DFT results

compound; system; functional; remark; result
amorphous gallium-zinc oxide (1:5 Ga:Zn); "O atom (bonded to 1 Ga and 3 Zn; 3.39 Å from the defect) at an O vacancy (charge +2; the missing O was bonded to 1 Ga and 3 Zn; nearest metals Zn at 2.3 Å, Zn at 2.4 Å, Zn at 2.5 Å, Ga at 3.1 Å and Zn at 3.4 Å)"; HSE06 on r²SCAN geometries; "such values missed their lab check; a learned potential made the glass; includes a lasting rearrangement of the glass"; quadrupole coupling C_Q of ¹⁷O 1.86 MHz
amorphous indium-gallium oxide (3:1 In:Ga); "O atom (bonded to 2 In and 1 Ga; 2.50 Å from the defect) at an O vacancy (charge +2; the missing O was bonded to 4 In; nearest metals In at 2.5 Å, In at 2.6 Å, In at 2.7 Å, In at 2.8 Å and Ga at 2.9 Å)"; LAK on r²SCAN geometries; "such values missed their lab check; a learned potential made the glass"; quadrupole coupling C_Q of ¹⁷O 3.32 MHz
a-In–Ga–Zn–O with cation ratio In:Ga:Zn = 2:1:3; "O atom (bonded to 2 Ga and 1 Zn; 3.94 Å from the defect) at an O vacancy holding one H (charge -1; as H on metal; the missing O was bonded to 2 In and 2 Zn; nearest metals Zn at 1.5 Å, In at 1.7 Å, Zn at 2.1 Å, In at 2.5 Å and In at 3.5 Å)"; r2SCAN; "such values missed their lab check; a learned potential made the glass; it may ionize in a larger cell; metals trap two of the electrons, and in HSE06 such forms are almost never as stable as charge +1"; "quadrupole coupling C_Q of ¹⁷O 5.35 MHz; field-gradient asymmetry η 0.34"
amorphous gallium-zinc oxide (1:1 Ga:Zn); "O atom (bonded to 3 Ga; 3.66 Å from the defect) at an O vacancy (charge 0; the missing O was bonded to 3 Ga; nearest metals Ga at 1.5 Å, Ga at 1.9 Å, Ga at 2.1 Å, Zn at 3.2 Å and Zn at 3.6 Å)"; HSE06 on r²SCAN geometries; "such values missed their lab check; a learned potential made the glass; includes a lasting rearrangement of the glass"; quadrupole coupling C_Q of ¹⁷O 5.87 MHz